## GaInAg4 (space group #63), -1% (100) biaxial strain
DFT (PBEsol) results
cell volume per atom: 17.3 Å³/atom

## Al2In3N2As3 (space group #160)
MACE-MPA-0 (machine-learned potential) results
bulk modulus: 76 GPa

## MoFe3 (space group P63/mmc)
vdW-DF-cx results
computed energy band gap: 0.00 eV

## Cu2CrSe4 (space group P-42m)
rev-vdW-DF2 results
formation enthalpy: -0.25 eV per atom